r2SCAN meta-GGA predicts that Ag$_{3}$SF$_{2}$ (Immm) has a B$_{0}$ of 76 GPa.
r2SCAN meta-GGA gives Y$_{4}$GaCSb (Cmcm) an E$_{f}$ of -0.81 eV/atom.
r2SCAN meta-GGA predicts that Mg$_{4}$Pd$_{5}$Ga (P4/mmm) has a 4d-projected local density of states at the Fermi level per eV per palladium atom of 0.22, a 4s-projected local density of states at the Fermi level per eV per gallium atom of 0.088 and a 4p-projected local density of states at the Fermi level per eV per gallium atom of 0.39.
r2SCAN meta-GGA predicts that NbZn (P4/mmm) has a 4d-projected local density of states at the Fermi level per eV per niobium atom of 0.72 and a 3d-projected local density of states at the Fermi level per eV per zinc atom of 0.013.
r2SCAN meta-GGA predicts that Y$_{2}$Au$_{3}$Al$_{5}$ (Cmc2$_{1}$) has a ⟨V$_{Bader}$⟩(Y) of 15.4 Å3, a ⟨V$_{Bader}$⟩(Au) of 34.6 Å3 and a ⟨V$_{Bader}$⟩(Al) of 10.9 Å3.
r2SCAN meta-GGA predicts that Mg$_{3}$Zr$_{3}$N (Fd$\bar{3}$m) has a d(log moment)/d(log volume) of 0.38 and a B of 96.1 GPa.
r2SCAN meta-GGA predicts that Pd$_{4}$ZnAl (Pnma) has an electron occupation of the 4d subshell per palladium atom of 9.4, an E$_{F}$-referenced center of mass of the occupied Pd 4d partial DOS of -2.95 eV, an electron occupation of the 3d subshell per zinc atom of 10, an E$_{F}$-referenced center of mass of the occupied Zn 3d partial DOS of -7.14 eV, an electron occupation of the 3p subshell per aluminum atom of 2.0 and an E$_{F}$-referenced center of mass of the occupied Al 3p partial DOS of -4.01 eV.
r2SCAN+rVV10 gives Fr$_{2}$CaAt$_{4}$ (I4/mmm) an energy above hull (E$_{hull}$) of 33 meV/atom, a ρ of 5.75 g/cm3 and a ΔH$_{f}$ (incl. SOC) of -1.423 eV/atom.
r2SCAN meta-GGA gives Er$_{7}$Au$_{2}$Te$_{2}$ (C2/m) (remark: 4f levels left out) a theoretical SOC-corrected band gap of 0.00 eV.
r2SCAN+rVV10 gives NbS$_{2}$ (R$\bar{3}$m) an electronic density of states at the Fermi level N(E$_{F}$) of 0.62 per eV per atom.
r2SCAN meta-GGA gives Na$_{3}$Zn$_{4}$F$_{12}$ (Im$\bar{3}$) an ε$_{1}$ at 633 nm of 1.1 and a dielectric loss factor ε″ at 633 nm wavelength of 0.60.
r2SCAN+rVV10 shifted to the HSE06 gap predicts that ordered SnSe$_{0.5}$S$_{0.5}$ (P2$_{1}$/m) has a long-wavelength index of refraction of 3.69, an ε$_{inf}$ of 13.6, an index of refraction n for 589 nm light of 4.89, a double refraction at long wavelengths of 0.184, a refractive-index anisotropy at 589 nm of 0.638 and a direct absorption onset at α = 1 μm⁻¹ of 1.49 eV.